ordered Cd$_{0.75}$Hg$_{0.25}$S$_{0.5}$Se$_{0.5}$ in R3m was studied in PBEsol, where its min. optical phonon freq. at Γ (imag. as negative) equals 23.74 cm-1.
Sn replacing Ni (SnNi) in ZrNi$_{2}$Si$_{2}$ in I4/mmm (1 in 10) was studied in MS1 (remark: doubtful: it includes the strain energy of another functional's geometry), where its substitution energy equals 3.04 eV.
A (110) slab of Zr$_{6}$C$_{2}$N in P4$_{2}$/mnm (7.7 Å film) was studied in HISS (remark: doubtful: it includes the strain energy of another functional's geometry), where its surface energy per unit area equals 2.34 J m-2.
Within HSE06, Al$_{3}$SbAs$_{2}$ in Cmcm (remark: doubtful: it includes the strain energy of another functional's geometry) is found to have a ΔE$_{mix}$ vs. P63/mmc AlAs and P63/mmc AlSb of 18.67 meV per atom.